Calculated properties

crystal; system; functional; remark; result
amorphous-phase La2Si2O7; reaction Si-O + HF → Si-F + H-O of one molecule with one Si-O bond, at one 1.61 Å bond picked for a low transition state, with the attacked Si bonded to 4 O, and the leaving O to 1 Si and 2 La at angles of 121° and 125° to the bond, before the molecule comes; r²SCAN+rVV10; a learned potential made the glass; "QTAIM charge of the attacked Si center 3.21 e; Bader charge on the leaving O atom -1.55 e"
hydrogenated a-SiC containing 42 atom % H (Si40C44H60 supercell); reaction Si-C + CH3OH → Si-OCH3 + H-C of one molecule with one Si-C bond, at one 1.88 Å bond picked as typical, with the attacked Si bonded to 3 C and 1 Si, and the leaving C to 2 H and 2 Si at angles of 101°, 113° and 116° to the bond, at the transition state; r²SCAN+rVV10; the glass is a bond-switching model; "QTAIM charge of the attacked Si center 2.06 e; Bader charge on the leaving C atom -1.24 e; Bader charge of the oxygen from the molecule -1.32 e; q_Bader(transferred H) 0.52 e"
hydrogenated amorphous silicon, with 10% H (modelled as H12Si108); reaction Si-Si + H2S → Si-SH + H-Si of one molecule with one Si-Si bond, at one 2.35 Å bond picked for a low transition state, with the attacked Si bonded to 4 Si, and the leaving Si to 4 Si at angles of 99°, 104° and 119° to the bond, in the product; r²SCAN+rVV10; "a learned potential made the glass; other bonds change too"; "QTAIM charge of the attacked Si center 0.72 e; Bader charge on the leaving Si atom 0.23 e; Bader charge of the sulfur from the molecule -0.66 e; q_Bader(transferred H) -0.73 e"